{"formula": "HgMgO2", "sg": "#166", "case": "Vac_{Mg} defect, in equilibrium with the phases into which the crystal would decompose", "xc": "r2SCAN with HSE06 band edges", "remark": "further charges may be stable", "ΔH_f (E_F = E_VBM + E_g/2) [eV]": 4.50}
{"formula": "rock-salt CaSe", "case": "Eu_{Ca} defect", "xc": "hybrid DFT (HSE06)", "donor level (+1/0) above E_v [eV]": 0.69, "donor level (+1/0) below E_c [eV]": 2.27}
{"formula": "ThK2SeS2", "sg": "#12", "case": "Y_{Th} defect", "xc": "r2SCAN+rVV10 with HSE06 band edges", "N_unpaired (q = +1)": 0.00, "N_unpaired (q = 0)": 1, "N_unpaired (q = -1)": 0.00}
{"formula": "HgMg2Te3", "sg": "#9", "case": "Dy_{Hg} defect, in the growth that favours it most", "xc": "r2SCAN+rVV10 with HSE06 band edges", "ΔH_f (E_F = E_VBM + E_g/2) [eV]": 1.21}
{"formula": "Mg2TaN3", "sg": "C2/m", "xc": "DFT (r2SCAN)", "volume [Å^3/atom]": 10}
{"formula": "IrLaSi", "sg": "#198", "case": "dilute limit of As doping", "xc": "DFT (r2SCAN)", "remark": "it replaces Si; with a chemical potential of -1.7 eV for the replaced atom", "solution energy referenced to the solute's elemental chemical potential [eV]": -1.93}
{"formula": "ScInB2O6", "sg": "#148", "case": "Zr_{Sc} defect, in the growth that favours it most", "xc": "r2SCAN with HSE06 band edges", "remark": "further charges may be stable", "formation energy at the VBM for charge state +1 [eV]": -3.14}
{"formula": "Zr5Ge3N(11-22) slab", "sg": "#193", "case": "terminated by Ge over 2 Zr", "xc": "DFT (r2SCAN)", "work function φ [eV]": 3.6}
{"formula": "SbAs3Se6", "sg": "#11", "case": "Ni_{As} defect, site 2e at 0.59 0.25 0.63", "xc": "r2SCAN+rVV10 with HSE06 band edges", "emission linewidth at 300 K for hole capture by the -3 charge state [eV]": 0.31}
{"formula": "Bi2HoO4Cl(102) slab", "sg": "#123", "case": "terminated by O over O and Bi, from the bulk band edges", "xc": "DFT (r2SCAN)", "remark": "4f levels left out", "conduction band minimum below the vacuum level [eV]": 4.1}
{"formula": "Y0.75Sr0.25B6", "sg": "#221", "case": "configurationally random alloy", "xc": "DFT (r2SCAN)", "average Y–B bond length [Å]": 3.02, "average Sr–B bond length [Å]": 3.03}
{"formula": "ScTi2Sn", "sg": "Cmcm", "case": "(010) surface, ending in Sc over Sn", "xc": "DFT (r2SCAN)", "work function φ [eV]": 3.3}